gas-phase reaction InCl(NH2)2 → In(NH2)2 + Cl
functional: a collision-limit estimate on PBE0-D3(BJ)
remark: not checked against measurements
log10 of an upper bound on the high-pressure rate constant in s⁻¹ at 200 °C: -26.2
log10 of an upper bound on the high-pressure rate constant in s⁻¹ at 300 °C: -18.7
log10 of an upper bound on the high-pressure rate constant in s⁻¹ at 400 °C: -13.5

4H-SiC, titanium interstitial, in its lowest form at each charge
functional: DFT-r2SCAN
remark: not checked against measurements
(+1/+2) CTL above the VBM: 1.44 eV
pressure coefficient of the (+2/+1) charge transition level with respect to the valence band edge: -1 meV/GPa
d[EC − ε(+2/+1)]/dP: 3 meV/GPa

bare Ru(0001), reaction Si(nPr)Cl3 → SiC3H7Cl* + Cl* + Cl* (in which further bonds part too; Si(nPr)Cl3 = trichloro(propyl)silane), 1.01 nm² cell
functional: rev-vdW-DF2//r2SCAN+rVV10
remark: r2SCAN+rVV10 missed its lab check on barriers
activation barrier relative to the adsorbed state: 0.38 eV
transition-state level, with the zero of energy at the separated reactants: -0.45 eV

monoclinic InGaZnO₄ (#10), platinum dopant on a gallium site, Ga and Zn ordered in rows, charge 0, spin 1/2, about Cs symmetry, nucleus: In with 6 O at 2.14 to 2.23 Å, 3.64 Å from the atom with the most spin, mean of 2 alike
functional: DD-PBE0 on HSE06 geometries
remark: the isotropic part lacks core polarization
isotropic hyperfine coupling constant a_iso for ¹¹⁵In: -3.44 MHz
axial hyperfine parameter b for indium-115 (with A∥ = a + 2b): 0.27 MHz